First-principles data

r²SCAN on HSE06 geometries gives a vanadium atom occupying a zirconium lattice site in monoclinic zirconia (P2<sub>1</sub>/c, #14) (charge -2, spin 3/2, about C1 symmetry, nucleus: O with 2 Zr at 1.99 to 2.08 Å and 1 V at 2.17 Å, 2.17 Å from the atom with the most spin) (remark: in a test radical the isotropic part was over 25% off the all-electron value) an isotropic ¹⁷O hyperfine constant A<sub>iso</sub> of 1.15 MHz and an anisotropic ¹⁷O hyperfine coupling constant b (A∥ = a + 2b) of -0.14 MHz. PBEsol on HSE06 geometries gives the complex formed by a silicon atom occupying a hafnium lattice site and a sulfur atom occupying an oxygen lattice site (Si<sub>Hf</sub>–S<sub>O</sub>) in monoclinic hafnium oxide (P2<sub>1</sub>/c, #14) (charge +1, spin 1/2, on the O site with 4 Hf at a mean 2.20 Å, about C1 symmetry, nucleus: O with 3 Hf at 2.04 to 2.18 Å, 2.74 Å from the atom with the most spin) (remark: this charge is never the stable one) an isotropic ¹⁷O hyperfine constant A<sub>iso</sub> of -5.02 MHz, an anisotropic ¹⁷O hyperfine coupling constant b (A∥ = a + 2b) of -2.22 MHz, a nuclear quadrupole coupling constant of ¹⁷O of 1.02 MHz and a site spin magnetisation (Voronoi-cell integration) of 0.015 electrons. DD-PBE0 on HSE06 geometries gives the complex formed by an yttrium atom occupying an aluminum lattice site and a carbon atom occupying an aluminum lattice site (Y<sub>Al</sub>–C<sub>Al</sub>) in sapphire (alumina) (charge 0, spin 1/2, about C1 symmetry, nucleus: O with 1 C at 1.38 Å and 3 Al at 1.95 to 2.18 Å, 1.38 Å from the atom with the most spin) an isotropic ¹⁷O hyperfine constant A<sub>iso</sub> of -14.6 MHz, an anisotropic ¹⁷O hyperfine coupling constant b (A∥ = a + 2b) of -13.5 MHz, a nuclear quadrupole coupling constant of ¹⁷O of -8.95 MHz and a site spin magnetisation (Voronoi-cell integration) of 0.064 electrons. HSE06 gives the complex formed by a strontium atom occupying a hafnium lattice site and a carbon atom occupying an oxygen lattice site (Sr<sub>Hf</sub>–C<sub>O</sub>) in HZO (HfZrO<sub>4</sub>) (Pc, #7) (polar orthorhombic phase, Hf and Zr in alternate (001) planes, charge +1, spin 1/2, on the O site with 2 Hf and 2 Zr at a mean 2.19 Å, about C1 symmetry, nucleus: O with 1 C at 1.39 Å, 2 Hf at 2.18 to 2.34 Å and 1 Zr at 2.31 Å, 1.39 Å from the atom with the most spin) (remark: this charge is never the stable one) an isotropic ¹⁷O hyperfine constant A<sub>iso</sub> of -10.8 MHz, an anisotropic ¹⁷O hyperfine coupling constant b (A∥ = a + 2b) of -14.7 MHz, a nuclear quadrupole coupling constant of ¹⁷O of -6.69 MHz, an asymmetry parameter η of 0.35, a site spin magnetisation (Voronoi-cell integration) of 0.086 electrons and an integrated s spin density inside the atomic PAW sphere of 0.001 electrons.